{"formula": "diamond-cubic Ge", "sg": "Fd-3m", "case": "P on Ge's site, at the measured lattice, charge +1, Td symmetry, local vibrational mode: the only one, 3-fold degenerate", "xc": "HSE06", "harmonic vibrational frequency (64-site supercell, single k-point) [1/cm]": 345}
{"formula": "reaction between adsorbed Al(CH3CH(CH2)CH3)2 and adsorbed Ta(CH3)3Cl2 yielding Al(CH3CH(CH2)CH3)2Cl and Ta(CH3)3Cl adsorbates on aluminum-terminated Al3Ta(110)", "xc": "harmonic transition-state theory on r2SCAN+rVV10//rev-vdW-DF2", "remark": "the same calculation in rev-vdW-DF2 missed its lab check on barriers; an adsorbed state has a lower form, perhaps behind a barrier; a lower minimum lies just before the saddle; further bonds break past the saddle", "log10 of the forward rate constant in s⁻¹ at 200 °C, per site at unit coverages": 13.0, "log10 of the forward rate constant in s⁻¹ at 300 °C, per site at unit coverages": 13.1, "log10 of the forward rate constant in s⁻¹ at 400 °C, per site at unit coverages": 13.1}
{"formula": "a regular Si-Si bond near the interface of SiO2 on Si0.5Ge0.5(001) strained to Si", "case": "1.4 Å into the Si0.5Ge0.5 from interface 1, at a site bonded to 1 Ge + 1 O + 2 Si", "xc": "HSE06", "remark": "one site in one model; this method missed its lab check", "isotropic 73Ge hyperfine parameter at the most spin-polarized atom in charge state -1 [MHz]": -149.3}
{"formula": "second transition state in the aqueous oxidation of the Si-H bond of SiHF2-H by H2O2", "case": "3 further explicit waters, etchant at 1 mol/L, multistep oxidation; at this point: Si-O forms, H-O forms, Si-H breaks, O-O breaks and H transfer", "xc": "ωB97M-V/SMD//B3LYP-D4", "Wiberg bond index of the Si–H bond to the leaving group": 0.61, "IAO charge on the central Si atom [e]": 1.53, "leaving-hydrogen IAO charge [e]": -0.20, "Si-O WBO (bond being formed)": 0.04}
{"formula": "an adlayer of N(CH3)2 on Si-terminated IrSi(011) (axes b < a < c)", "case": "1.57 nm² cell", "xc": "rev-vdW-DF2", "remark": "not checked against measurements; a forced packing, past saturation", "average formation energy ΔE_form per adsorbed species at 5.7 adsorbates/nm², with gaseous CH4, NH3 and H2 as references [eV]": 1.29}
{"formula": "CH2C(a) → CHC(a) + H(a) on the Si-terminated (111) face of NiSi2", "xc": "rev-vdW-DF2", "remark": "not checked against measurements", "ΔEr (each adsorbed species calculated separately) [eV]": 0.66}
{"formula": "ferroelectric orthorhombic HfO2", "case": "Ta-on-Hf substitution (Ta(Hf)), atoms exchanged with reservoirs of the pure elements", "xc": "rev-vdW-DF2 with HSE06 band edges", "remark": "not checked against measurements", "formation energy with the Fermi level at midgap [eV]": 1.81, "energetically most favorable charge state, Fermi level halfway between VBM and CBM [e]": 1}
{"formula": "0.25 ML O(hcp)/Ru(0001)-(2×2)", "case": "intact adsorbed NH3, 0.99 nm⁻² coverage", "xc": "r2SCAN on r2SCAN+rVV10 geometries", "electron work function (EWF) with adsorbate [eV]": 4.39}
{"formula": "pristine Mo(110) slab", "case": "band of the rock of CH3 bonded to C (mixed with the twist of CH2 bonded to C and S; the higher in wavenumber of 2 such; one mode per cell) at the reacting site after the step EtSH → SEt* + H* (EtSH dissociates at a bond to H), A_cell = 1.1 nm²", "xc": "rev-vdW-DF2", "remark": "not checked against measurements; the product may have lower forms", "IIR per cell (E ⊥ surface) [km/mol]": 0.1}
{"formula": "reaction 5 Al(N(CH3)2)3(g) + TiCpCl3(g) → TiAl2(s) + 3 AlCl(g) + 15 CH3NCH2(g) + 5/2 C2H2(g) + 15/2 H2(g)", "xc": "ωB97M-V with measured sublimation enthalpies and rev-vdW-DF2's formation energy of the solid", "remark": "this method missed its lab check", "reaction enthalpy at 298 K [eV]": 29.62}
{"formula": "α-Al2O3", "case": "complex of H at an interstitial site and a vacancy on the O sublattice (H(i)–V(O)), charge 0, spin 1/2, about C1 symmetry, nucleus: Al with 5 O at 1.87 to 2.02 Å, with the most spin", "xc": "r2SCAN on HSE06 geometries", "remark": "this charge is never the stable one; the isotropic part lacks core polarization", "isotropic ²⁷Al HFCC [MHz]": 817, "axial hyperfine coupling constant b of ²⁷Al with A∥ = a + 2b [MHz]": 30.4}
{"formula": "reaction Al(CH3CH(CH2)CH3)(hfac)* → Al(CH3CH(CH2)CH3)* + hfac* on Al-terminated θ-CuAl2(001)", "case": "hfac: hexafluoroacetylacetonate", "xc": "harmonic transition-state theory on r2SCAN+rVV10//rev-vdW-DF2", "remark": "the same calculation in rev-vdW-DF2 missed its lab check on barriers; the barrier may be too low, as DFT didn't follow the whole path", "log₁₀ of the forward rate constant kf (s⁻¹) at 200 °C": -1.7, "log₁₀ of the forward rate constant kf (s⁻¹) at 300 °C": 1.0, "log₁₀ of the forward rate constant kf (s⁻¹) at 400 °C": 2.9}
{"formula": "an isolated pair of neutral Na and Ir atoms", "case": "lowest electronic state found, head-on collision, by centre-of-mass energy", "xc": "scalar-relativistic LDA", "remark": "not checked against measurements", "distance of closest approach at 300 eV [Å]": 0.755, "distance of closest approach at 1000 eV [Å]": 0.534, "distance of closest approach at 3000 eV [Å]": 0.368}
{"formula": "gas-phase reaction BEt3 + H2S → BEt2(SH) + C2H6", "xc": "ωB97M(2)//PBE0-D3(BJ)", "remark": "not checked against measurements", "ΔrH(298 K) [kJ mol⁻¹]": -85.2}
{"formula": "pair of neutral N and Sc atoms in vacuum", "case": "spin treatment: unrestricted, state: lowest found", "xc": "scalar-relativistic MP2", "remark": "the basis may hold a barely bound electron too tightly; unlike r2SCAN's", "Nα − Nβ at R = 0.5 Å": 2}
{"formula": "orthorhombic TiSi2", "sg": "Fddd, orthorhombic", "case": "Ag-on-Si substitution (Ag(Si)), rich conditions defined by equilibrium with the elemental solids or by vacancy formation energies falling to zero, other intermetallic or compound phases disregarded", "xc": "r2SCAN", "remark": "not checked against measurements", "solution energy of Ag under Ti-rich conditions, relative to bulk Ag [eV]": 1.60, "solution energy of Ag under Si-rich conditions, relative to bulk Ag [eV]": 2.40}
{"formula": "stepped Si(001)-(2×1) with rebonded SB steps, H-terminated except at the reaction site", "case": "reaction Si(SiH3)4(g) → Si(SiH3)3* + SiH3* (dissociative adsorption) at two neighbouring rebonded atoms at a step's foot (bare Si and bare Si), lateral cell area of 4.73 nm²", "xc": "r2SCAN+rVV10", "zero-point vibrational energy (ZPVE) correction to the barrier height, measured from the adsorbed state [eV]": -0.03, "zero-point vibrational energy (ZPVE) correction to the TS energy, relative to the separated reactants [eV]": -0.04, "ΔE_ZPE of adsorption, prior to reaction [eV]": -0.01, "zero-point correction to ΔE_rxn, from the separated reactants to the product [eV]": 0.02}
{"formula": "the gas-phase protolysis GeH4 + N2H4 → GeH3NHNH2 + H2", "xc": "transition-state theory with Eckart tunneling on ωB97M-V//ωB97X-D3(BJ)", "remark": "this method missed its lab check on rates", "log10 of the fraction of collisions leading to reaction at 100 °C (high-pressure limit)": -30.5, "log10 of the fraction of collisions leading to reaction at 200 °C (high-pressure limit)": -24.9, "log10 of the fraction of collisions leading to reaction at 300 °C (high-pressure limit)": -21.1, "log10 of the fraction of collisions leading to reaction at 400 °C (high-pressure limit)": -18.4}
{"formula": "the gas-phase dissociative electron attachment e⁻ + SiH2Et → SiH2 + C2H5⁻", "xc": "PBE0-D3(BJ)//ωB97X-D3(BJ)", "remark": "not checked against measurements", "thermodynamic threshold energy at 0 K [eV]": 3.11}
{"formula": "BaSnO3 crystallized in a perovskite lattice", "case": "(001) film at +1% biaxial strain, space group Fmmm, pseudocubic axes a ≤ b, single domain at 0 K and fixed strain", "xc": "LDA", "remark": "not checked against measurements; its symmetry isn't settled", "cross-plane relative permittivity εr from the D–E chord between ±1 MV/cm": 19.3, "out-of-plane ΔP at 1 MV/cm [μC cm⁻²]": 1.62, "energy-storage density W at 1 MV/cm normal to the film [J/cm³]": 0.81}
{"formula": "Mo_1 on Al(110)", "xc": "transition-state theory on RPBE with r2SCAN+rVV10's prefactor", "remark": "the same calculation in r2SCAN+rVV10 missed its lab check on barriers; the adatom is metastable, as it's lower once it enters or rearranges the surface; the prefactor is assumed, and may be tenfold off", "exchange rate per path with a surface atom at 25 °C [s⁻¹]": 4e+10, "exchange rate per path with a surface atom at 100 °C [s⁻¹]": 1e+11}
{"formula": "an adatom of S on free-standing monolayer MoS2 (2H) under 2% biaxial tension", "xc": "HSE06", "remark": "not checked against measurements", "binding energy of the free neutral atom to the sheet (positive if bound) [eV]": 1.71}
{"formula": "amorphous Ta2O5 with 4.7 OH/nm²", "case": "reaction O-H* + Ru(EtCp)2 → O-Ru(EtCp)* + EtCpH (Ru(EtCp)2 = bis(ethylcyclopentadienyl)ruthenium) at a full inhibitor layer of (dimethylamino)trimethylsilane (bound by SiMe3(NMe2) + H* → SiC3H9* + C2H7N; 3.9 per nm²), less one molecule per cell,, at a gas pressure of 10 Pa, in a 1.27 nm² simulation cell", "xc": "transition-state theory on r2SCAN+rVV10", "remark": "not checked against measurements; crowded by its periodic images; one patch of a glass that a learned potential made; the slab has a lower form; with estimated vibrations", "Arrhenius parameter Ea for the rate constant from the adsorbed state at 250 °C [eV]": 2.54, "log10(A / s⁻¹) for the reaction from the adsorbed state at 250 °C": 12.0, "log k (base 10, k in s⁻¹) for the surface reaction from the adsorbed state at 250 °C": -12.4}
{"formula": "a single Cu adatom at an A step (with a square microfacet), with W in every second site of its edge, of Cu(111)", "xc": "transition-state theory on r2SCAN+rVV10 with PBEsol's prefactor", "remark": "this method missed its lab check on barriers; the slab's magnetism may be an artefact; the added element's arrangement is assumed; only a scale, as the barrier is under 3 kT", "rate constant k(25 °C) per path for terrace hops [s⁻¹]": 1.4e+11, "rate constant k(100 °C) per path for terrace hops [s⁻¹]": 2.4e+11, "rate constant k(250 °C) per path for terrace hops [s⁻¹]": 4.5e+11, "rate constant k(400 °C) per path for terrace hops [s⁻¹]": 6.3e+11}